Task: estimate the r2SCAN+U+rVV10 result for trirutile magnesium bismuthate.
Answer: volume 12.6 Å³/atom